thortveitite-type indium germanate (C2/m), uniaxial strain ∥ [001]: -1% / DFT (PBEsol) / energy relative to the unstrained cell 0.599 meV/atom / uniaxial stress, positive in tension -1.307 GPa
K2NaCl3 (P-3m1), +1.2% biaxial strain in the (0001) plane / DFT (PBE) / energy relative to the unstrained cell 0.453 meV/atom / mean in-plane stress, positive in tension 0.354 GPa
ZrTiN2 (P4/mmm), uniaxial strain ∥ [001]: -0.5% / MACE-MPA-0 (machine-learned potential) / energy relative to the unstrained cell 0.366 meV/atom / uniaxial stress, positive in tension -2.117 GPa
W3MoS3Se5 (P3m1), uniaxial strain ∥ [11-20]: -2% / GFN1-xTB (tight binding) / energy relative to the unstrained cell 4.184 meV/atom / uniaxial stress, positive in tension -3.764 GPa
GeSi2O6 (C222), uniaxial strain ∥ [010]: +2% / DFT (PBE) / energy relative to the unstrained cell 1.490 meV/atom / uniaxial stress, positive in tension 1.641 GPa
ScInN2 (P4/mmm), uniaxial strain ∥ [110]: -1% / r2SCAN meta-GGA / energy relative to the unstrained cell 1.123 meV/atom / uniaxial stress, positive in tension -2.829 GPa
FePdCo2 (I4/mmm), (001)-plane biaxial strain: -2.4% / CHGNet 0.3.0 (machine-learned potential) / energy relative to the unstrained cell 0.785 meV/atom / mean in-plane stress, positive in tension -0.747 GPa
SiGe (Imm2), (001)-plane biaxial strain: -2% / GFN1-xTB (tight binding) / energy relative to the unstrained cell 9.178 meV/atom / mean in-plane stress, positive in tension -3.186 GPa
SnGe2 (P-6m2), (0001)-plane biaxial strain: +1% / GFN1-xTB (tight binding) / energy relative to the unstrained cell 1.775 meV/atom / mean in-plane stress, positive in tension 1.143 GPa
Hf3AlN (Cmcm), (001)-plane biaxial strain: +2.25% / PET-OMat-S (machine-learned potential) / energy relative to the unstrained cell 14.12 meV/atom / mean in-plane stress, positive in tension 5.578 GPa
zinc telluride, (001)-plane biaxial strain: +1.6% / r2SCAN meta-GGA / energy relative to the unstrained cell 3.013 meV/atom / mean in-plane stress, positive in tension 1.035 GPa
tetragonal lead monoxide, (001)-plane biaxial strain: +2.25% / rev-vdW-DF2 / energy relative to the unstrained cell 6.182 meV/atom / mean in-plane stress, positive in tension 2.143 GPa
Cs2YAsSe (P-6m2), (0001)-plane biaxial strain: +1% / DFT-LDA / energy relative to the unstrained cell 1.849 meV/atom / mean in-plane stress, positive in tension 0.798 GPa
In3P2Sb (P3m1), (0001)-plane biaxial strain: +2% / PET-OMAD-S (machine-learned potential) / energy relative to the unstrained cell 7.010 meV/atom / mean in-plane stress, positive in tension 1.925 GPa
Li2TaNbO6 (I4mm), (001)-plane biaxial strain: +1.5% / BLYP / energy relative to the unstrained cell 4.281 meV/atom / mean in-plane stress, positive in tension 3.795 GPa
orthorhombic perovskite calcium titanium oxide, (001)-plane biaxial strain: +1% / r2SCAN meta-GGA / energy relative to the unstrained cell 2.272 meV/atom / mean in-plane stress, positive in tension 3.447 GPa